Relaxed structures from a DFT study of a free-standing (001) film of 3 cation layers cut from β (C2/m) Ga2O3; indexed on a 12.2 × 3.0 × 5.8 Å cell, bare

They can include metastable forms, forms that only their symmetry keeps from distorting, and reference structures, such as a clean host or a free molecule. Many lattices were held, and may come from another functional. Learned potentials proposed many of the starting structures, and made any amorphous part.

A film (6 Ga and 9 O atoms), relaxed in r2SCAN+rVV10:
15
Lattice="3.0421 0 0 1.521 6.1232 0 0 0 21.4" pbc="T T F"
O 2.677 3.073 7.022
O 0.634 0.19 7.224
Ga 2.179 1.167 7.494
Ga 1.202 3.69 8.027
O 1.478 2.081 9.064
O 3 4.196 9.419
O 2.96 0.413 10.377
Ga 2.955 2.338 10.415
Ga 2.96 5.606 10.588
O 1.431 2.539 11.605
O 2.949 5.153 12.364
Ga 1.428 5.226 13.433
Ga 1.428 2.138 13.477
O 2.949 1.015 13.774
O 1.43 3.704 14.378
